Calculated properties

monoclinic Cu5 Ga5 N2 O10 [P2/m] by r2SCAN+U+rVV10 → computed band gap 1.32 eV
monoclinic Au1 Li59 Nb12 O60 [P2/m] by HSE06 → computed band gap 3.26 eV
monoclinic K1 Mn1 S2 [C2/c] by r2SCAN → net spin moment 0.00 μ_B/atom
monoclinic K1 Sc30 Se45 [C2/m] by r2SCAN → net spin moment 0.00 μ_B/atom